First-principles data

| Compound | Space group | Case | Theory | Result |
|---|---|---|---|---|
| rhombohedral CsHfReN₄ | R3̄m, #166 | - | DFT (r2SCAN) | shear modulus 19 GPa; Young's modulus (Y) 48 GPa |
| rhombohedral Mg₃Sc₅N₇ | R3m, #160 | - | DFT (r2SCAN) | formation energy from the elements -1.58 eV/atom |
| tetragonal Hf₄GaGe | I422, #97 | - | DFT (r2SCAN) | calculated energy band gap 0.00 eV |
| MnTi3O6 | R3 | - | DFT (r2SCAN) | V/N 10.5 A^3/atom |
| tetragonal Zr₅Ta₄C₅N₄ | I4/mmm, #139 | (001)-oriented surface | DFT (r2SCAN) | work function φ 2.89 eV |
| tetragonal TaOsIrZn | P4₂/mmc, #131 | - | DFT (r2SCAN) | shear modulus 121 GPa; Young's modulus (Y) 316 GPa |
| rhombohedral ScAl₇O₁₂ | R3c, #161 | (011̄5)-oriented surface | DFT (r2SCAN) | surface formation energy 1.86 J/m² |
| MgB2N2 | R-3m | (10-17) surface | DFT (r2SCAN) | surface formation energy 0.60 J/m² |
| orthorhombic CaThC₃ | Cmcm, #63 | - | DFT (r2SCAN) | compression modulus 92 GPa |
| rhombohedral ScAl₄N₅ | R3m, #160 | - | DFT (r2SCAN) | compression modulus 195 GPa |
| orthorhombic ZnSnAsP | I2₁2₁2₁, #24 | - | r²SCAN+rVV10 | calculated energy band gap 0.78 eV |
| orthorhombic HfTcSi₂ | Pbam, #55 | - | DFT (r2SCAN) | compression modulus 195 GPa |
| tetragonal TaNi₅Be₂ | P4/nmm, #129 | (114)-oriented surface | RPBE | RPBE adsorption energy of H -0.63 eV; RPBE adsorption energy of N -0.75 eV; difference in energy of adsorption (H minus N) at the GGA-RPBE level 0.12 eV |
| orthorhombic Cs₅Sc₄O₈ | Cmmm, #65 | - | r²SCAN+rVV10 | volumetric mass density 3.67 g/cm³; energy above the lowest-energy combination of other phases 55 meV per atom; atomization energy per atom 5.30 eV/atom; Fermi-level density of states 0.08 per eV per atom |
| triclinic Ag₄SnGe₃P₄H₁₂I₈Br₄ | P1, #1 | - | hybrid DFT (HSE06) | formation energy from the elements -0.31 eV/atom |
| orthorhombic SnF₂ | Pbcn, #60 | - | DD-RSH-CAM with spin-orbit coupling | calculated DD-RSH-CAM direct–fundamental gap difference E_g,dir − E_g 0.00 eV |
| tetragonal RaBa₃SrO(O₂)₄ | P4/nmm, #129 | - | DFT (r2SCAN) | V/N 17.1 A^3/atom |
| orthorhombic TaMo₂Te₅I | Pmmn, #59 | - | DFT (r2SCAN) | compression modulus 27 GPa |
| orthorhombic LiZn₄AlSi₆S₆ | Cmc2₁, #36 | - | r²SCAN+rVV10 | compression modulus 73 GPa |
| PrAsS | Pnma | - | r²SCAN+rVV10 | shear modulus 49 GPa; Young's modulus (Y) 122 GPa |
| monoclinic Ba₂As₇Br | P2₁/m, #11 | - | DFT (r2SCAN) | volumetric mass density 4.93 g/cm³; energy above the lowest-energy combination of other phases 7 meV per atom; atomization energy per atom 3.41 eV/atom |
| monoclinic CaGd₄Bi₄O₁₃ | C2/m, #12 | - | DFT (r2SCAN) | formation energy from the elements -2.54 eV/atom |
| Cu2HgAl2Te5 | C222 | - | r²SCAN+rVV10 | volumetric mass density 5.96 g/cm³; energy above the lowest-energy combination of other phases 7 meV per atom; atomization energy per atom 3.24 eV/atom |
| rhombohedral NaSnP | R3̄m, #166 | (0001)-oriented surface | r²SCAN+rVV10 | VBM depth below vacuum 1.88 eV |
| tetragonal K₈Hg₃CdTe₄ | P4mm, #99 | no spin | r²SCAN+rVV10 | volumetric mass density 4.62 g/cm³; atomization energy per atom 2.17 eV/atom |
| monoclinic KNaCaLu₄O₈ | P2₁/m, #11 | compare: mixture | RPBE against the same mixture relaxed again | E_RPBE(compound) − E_RPBE(competing-phase mixture) 19 meV per atom |
| orthorhombic ZnSeO₄ | Pnma, #62 | - | r²SCAN+rVV10 | magnetic moment per atom 0.00 μB/atom |
| monoclinic Ti₃SnO₈ | P2, #3 | - | r²SCAN+U | shear modulus 95 GPa; Young's modulus (Y) 248 GPa |
| Na2NiSnO4 | P2/c | - | r²SCAN+U | formation energy from the elements -1.81 eV/atom |
| orthorhombic ScFe₂SiC | Cmcm, #63 | - | DFT (r2SCAN) | formation energy from the elements -0.42 eV/atom |
| monoclinic Nb₂Au₂Hg₇Pb₅S₄ | Pm, #6 | - | DFT (r2SCAN) | volumetric mass density 10.65 g/cm³; energy above the lowest-energy combination of other phases 101 meV per atom; atomization energy per atom 2.78 eV/atom; Fermi-level density of states 0.37 per eV per atom |
| CsY2Sc2GeS4 | R-3m | (0001) surface | DFT (r2SCAN) | work function φ 2.00 eV |